Calculations on the [Ni(HO2)(H2O2)(O2)(H2O)3] species in an aqueous medium (octahedral, quartet, ligand bound by 2 O and 1 OH, protonated at O ×2 and coordinated O; ligand, in any protonation state: peroxide) with B3LYP-D4/C-PCM with no outer waters (remark: a ligand is largely a radical, so the oxidation state is only formal) yield a length of the O–H bond to the most positive H atom of 0.976 angstrom, a zero-point energy correction of 329.5 kJ/mol and a CN(Ni) of 6.
With B3LYP-D4/C-PCM with no outer waters, we obtain for the [Cr(C2O4)(OH)(H2O)3] species in an aqueous medium (octahedral, quartet, ligand bound by 2 carboxyl O; ligand, in any protonation state: oxalate) a length of the O–H bond to the most positive H atom of 0.972 angstrom, a zero-point energy correction of 300.7 kJ/mol and a CN(Cr) of 6.
With B3LYP-D4/C-PCM with no outer waters, we obtain for the [Mn(H2PO4)2(H2O)4] species in an aqueous medium (octahedral, sextet, ligand bound by 2 phosphoryl O, protonated at phosphoryl O ×4; ligand, in any protonation state: phosphate) a length of the O–H bond to the most positive H atom of 0.973 angstrom, a zero-point energy correction of 460.0 kJ/mol and a CN(Mn) of 6.
With B3LYP-D4/C-PCM with no outer waters, we obtain for aqueous [FeI(H2O)5]⁺ (octahedral, quintet) a length of the O–H bond to the most positive H atom of 0.972 angstrom, a zero-point energy correction of 320.2 kJ/mol and a CN(Fe) of 6.
Calculations on the monocation [Ce(C4H4O4)(H2O)8]⁺ in water solution (capped square antiprismatic, doublet, ligand bound by 1 carboxyl O; ligand, in any protonation state: succinate) with B3LYP-D4/C-PCM with no outer waters yield a length of the O–H bond to the most positive H atom of 0.970 angstrom, a zero-point energy correction of 724.1 kJ/mol and a CN(Ce) of 9.
With B3LYP-D4/C-PCM with no outer waters, we obtain for TiF(OH)4²⁻ (aq) (trigonal bipyramid, multiplicity 2) a length of the O–H bond to the most positive H atom of 0.968 angstrom, a zero-point energy correction of 132.2 kJ/mol and a CN(Ti) of 5.
With B3LYP-D4/C-PCM with no outer waters, we obtain for aqueous [La(C3H3O4)(H2O)8]²⁺ (tricapped trigonal prismatic, singlet, ligand bound by 1 carboxyl O, protonated at carboxyl O; ligand, in any protonation state: malonate) a length of the O–H bond to the most positive H atom of 0.977 angstrom, a zero-point energy correction of 674.0 kJ/mol and a CN(La) of 9.
Calculations on the aqueous [Sn(C2O4)(OH)3(H2O)]⁻ ion (distorted octahedral, singlet, ligand bound by 2 carboxyl O; ligand, in any protonation state: oxalate) with B3LYP-D4/C-PCM with no outer waters yield a length of the O–H bond to the most positive H atom of 0.973 angstrom, a zero-point energy correction of 233.9 kJ/mol and a CN(Sn) of 6.
With B3LYP-D4/C-PCM with no outer waters, we obtain for aqueous [TiCl(OH)2(H2O)3] (octahedral, doublet) a length of the O–H bond to the most positive H atom of 0.971 angstrom, a zero-point energy correction of 259.7 kJ/mol and a CN(Ti) of 6.
Calculations on aqueous [Pt(C2H3O2)(OH)(H2O)2] (square planar, singlet, ligand bound by 1 carboxyl O; ligand, in any protonation state: acetate) with B3LYP-D4/C-PCM with no outer waters yield a length of the O–H bond to the most positive H atom of 0.975 angstrom, a zero-point energy correction of 301.0 kJ/mol and a CN(Pt) of 4.
Calculations on aqueous [TaO(C2H3O2)2(OH)2(H2O)]⁻ (distorted octahedral, singlet, ligand bound by 2 carboxyl O; ligand, in any protonation state: acetate) with B3LYP-D4/C-PCM with no outer waters yield a length of the O–H bond to the most positive H atom of 0.969 angstrom, a zero-point energy correction of 407.5 kJ/mol and a CN(Ta) of 6.
Calculations on the [Pt(SO4)(OH)2(H2O)3] species in an aqueous medium (octahedral, singlet, ligand bound by 1 sulfuryl O; ligand, in any protonation state: sulfate) with B3LYP-D4/C-PCM with no outer waters yield a length of the O–H bond to the most positive H atom of 0.978 angstrom, a zero-point energy correction of 323.1 kJ/mol and a CN(Pt) of 6.
Calculations on the aqueous [GeF(OH)2]⁻ ion (S = 0 state in trigonal-pyramidal geometry) with B3LYP-D4/C-PCM with no outer waters yield a length of the O–H bond to the most positive H atom of 0.970 angstrom, a zero-point energy correction of 69.7 kJ/mol and a CN(Ge) of 3.
With B3LYP-D4/C-PCM with no outer waters, we obtain for the [Fe(CH2N5)(CH3N5)(OH)2(H2O)2] species in an aqueous medium (octahedral, sextet, ligand bound by 2 ring N, protonated at ring N; ligand, in any protonation state: 5-aminotetrazolate) a length of the O–H bond to the most positive H atom of 0.971 angstrom, a zero-point energy correction of 506.6 kJ/mol and a CN(Fe) of 6.